Simulation summary

r²SCAN+rVV10 with independent particles and HSE06's gap, where absorption reaches 1 per μm predicts that γ-SnF₂ [P4₁2₁2] (remark: by direct transitions alone, 0.70 eV above the indirect gap) has a photon energy at which absorption reaches 1 per μm of 4.87 eV.
r²SCAN+rVV10 with independent particles and HSE06's gap, where absorption reaches 1 per μm gives Cs₂SeCl₆ [Fm3̄m] (remark: by direct transitions alone, 0.22 eV above the indirect gap) a photon energy at which absorption reaches 1 per μm of 3.50 eV.
r²SCAN with independent particles and HSE06's gap, where absorption reaches 1 per μm gives Ba2OTe [P4/nmm] a photon energy at which absorption reaches 1 per μm of 2.87 eV.
r²SCAN+rVV10 with independent particles and HSE06's gap, where absorption reaches 1 per μm gives GaSn₂Br₅ [P2₁/c] (remark: 0.45 eV above the gap) a photon energy at which absorption reaches 1 per μm of 3.00 eV.
r²SCAN with independent particles and HSE06's gap, where absorption reaches 1 per μm predicts that Sr₃Sn₂GeTe₆ [Pm] (gap: HSE06, wavelength: 589, thickness: 500) has a photon energy at which absorption reaches 1 per μm of 1.12 eV.
r²SCAN with independent particles and HSE06's gap, where absorption reaches 1 per μm gives BaNb₂O₄ [Pbcm] (gap: HSE06, wavelength: 589, thickness: 500) (remark: by direct transitions alone, 0.13 eV above the indirect gap) a photon energy at which absorption reaches 1 per μm of 1.59 eV.
an independent-particle absorption spectrum (r²SCAN, shifted to HSE06's gap) gives Ti₂Ir₂ZnSn₂ [P4̄m2] (remark: by direct transitions alone, 0.87 eV above the indirect gap) a photon energy at which absorption reaches 1 per μm of 1.39 eV.
r²SCAN+rVV10 with independent particles and HSE06's gap, where absorption reaches 1 per μm gives Y₆PdBr₁₀ [P1̄] (remark: by direct transitions alone, 0.15 eV above the indirect gap) a photon energy at which absorption reaches 1 per μm of 0.87 eV.
r²SCAN+rVV10 with independent particles and r²SCAN+rVV10's gap, where absorption reaches 1 per μm gives cubic perovskite CsGeBr₃ a photon energy at which absorption reaches 1 per μm of 0.64 eV.
an independent-particle absorption spectrum (r²SCAN, shifted to HSE06's gap) gives RbPd₂Se₃ [P3̄m1] (remark: by direct transitions alone, 0.12 eV above the indirect gap) a photon energy at which absorption reaches 1 per μm of 1.38 eV.
r²SCAN+rVV10 with independent particles and HSE06's gap, where absorption reaches 1 per μm gives alpha-NaSbS₂ (remark: 0.33 eV above the gap) a photon energy at which absorption reaches 1 per μm of 1.71 eV.
r²SCAN with independent particles and HSE06's gap, where absorption reaches 1 per μm predicts that BaSrCaSeO₆ [F4̄3m] (remark: 0.80 eV above the gap) has a photon energy at which absorption reaches 1 per μm of 5.28 eV.
r²SCAN+rVV10 with independent particles and HSE06's gap, where absorption reaches 1 per μm predicts that K2PtP2 [Cmcm] (gap: HSE06, wavelength: 589, thickness: 500) (remark: by direct transitions alone, 0.19 eV above the indirect gap) has a photon energy at which absorption reaches 1 per μm of 1.36 eV.
r²SCAN+rVV10 with independent particles and HSE06's gap, where absorption reaches 1 per μm gives NaCaBiSe₃ [Cm] (gap: HSE06, wavelength: 1550, thickness: 500) (remark: by direct transitions alone, 0.21 eV above the indirect gap) a photon energy at which absorption reaches 1 per μm of 2.00 eV.
r²SCAN with independent particles and G0W0's gap, where absorption reaches 1 per μm gives BaAl₂Se₄ [Cccm] (gap: G0W0, wavelength: 230, thickness: 500) (remark: by direct transitions alone, 0.31 eV above the indirect gap) a photon energy at which absorption reaches 1 per μm of 5.12 eV.
r²SCAN with independent particles and r²SCAN's gap, where absorption reaches 1 per μm predicts that CdIn₂S₄ [P3̄m1] (remark: by direct transitions alone, 0.58 eV above the indirect gap) has a photon energy at which absorption reaches 1 per μm of 1.43 eV.
r²SCAN+rVV10 with independent particles and HSE06's gap, where absorption reaches 1 per μm predicts that SnNbCl₇ [Cm] has a photon energy at which absorption reaches 1 per μm of 2.62 eV.
r²SCAN+rVV10 with independent particles and G0W0's gap, where absorption reaches 1 per μm gives SnSi [F-43m] (remark: by direct transitions alone, 0.33 eV above the indirect gap) a photon energy at which absorption reaches 1 per μm of 1.49 eV.
r²SCAN+rVV10 with independent particles and HSE06's gap, where absorption reaches 1 per μm gives Y₃HgInCl₁₂ [C2/m] (remark: by direct transitions alone, 0.27 eV above the indirect gap) a photon energy at which absorption reaches 1 per μm of 1.07 eV.
r²SCAN+rVV10 with independent particles and HSE06's gap, where absorption reaches 1 per μm gives K3BaVS5 [P63mc] a photon energy at which absorption reaches 1 per μm of 1.18 eV.
r²SCAN+rVV10 with independent particles and G0W0's gap, where absorption reaches 1 per μm gives CaLa₂GeCl₄ [R3̄m] (remark: by direct transitions alone, 0.26 eV above the indirect gap) a photon energy at which absorption reaches 1 per μm of 1.44 eV.
r²SCAN with independent particles and HSE06's gap, where absorption reaches 1 per μm gives KBaGeP₂ [Fmmm] (gap: HSE06, wavelength: 589, thickness: 50) (remark: by direct transitions alone, 0.15 eV above the indirect gap) a photon energy at which absorption reaches 1 per μm of 1.20 eV.
r²SCAN with independent particles and HSE06's gap, where absorption reaches 1 per μm gives Hg6(PF6)Te4F3 [I4/m] a photon energy at which absorption reaches 1 per μm of 3.31 eV.
r²SCAN+rVV10 with independent particles and r²SCAN+rVV10's gap, where absorption reaches 1 per μm gives In₂TeSe₂ [I4₁md] a photon energy at which absorption reaches 1 per μm of 1.83 eV.
r²SCAN+rVV10 with independent particles and r²SCAN+rVV10's gap, where absorption reaches 1 per μm predicts that CsLuCdTe3 [Cmcm] (remark: by direct transitions alone, 0.40 eV above the indirect gap) has a photon energy at which absorption reaches 1 per μm of 2.22 eV.
r²SCAN with independent particles and HSE06's gap, where absorption reaches 1 per μm gives LiMg₂TcN₄ [Pna2₁] (remark: by direct transitions alone, 0.09 eV above the indirect gap) a photon energy at which absorption reaches 1 per μm of 3.24 eV.
r²SCAN+rVV10 with independent particles and r²SCAN+rVV10's gap, where absorption reaches 1 per μm predicts that Cs₂SeI₆ [Fm3̄m] (remark: by direct transitions alone, 0.35 eV above the indirect gap) has a photon energy at which absorption reaches 1 per μm of 1.20 eV.
r²SCAN with independent particles and HSE06's gap, where absorption reaches 1 per μm gives Hg₃(BO₃)₂ [R3̄c] (remark: by direct transitions alone, 0.26 eV above the indirect gap) a photon energy at which absorption reaches 1 per μm of 4.33 eV.
r²SCAN with independent particles and HSE06's gap, where absorption reaches 1 per μm gives Ca(OH)F [P2₁3] (gap: HSE06, wavelength: 193, thickness: 500) a photon energy at which absorption reaches 1 per μm of 7.41 eV.
r²SCAN with independent particles and HSE06's gap, where absorption reaches 1 per μm predicts that Sn₃O₄ [Aea2] (remark: 0.82 eV above the gap) has a photon energy at which absorption reaches 1 per μm of 3.15 eV.
r²SCAN with independent particles and HSE06's gap, where absorption reaches 1 per μm predicts that TiNbSbO₆ [Cc] (remark: by direct transitions alone, 0.08 eV above the indirect gap) has a photon energy at which absorption reaches 1 per μm of 3.55 eV.
r²SCAN+rVV10 with independent particles and HSE06's gap, where absorption reaches 1 per μm gives MgGa₂S₄ [R3̄m] (remark: 0.93 eV above the gap) a photon energy at which absorption reaches 1 per μm of 3.22 eV.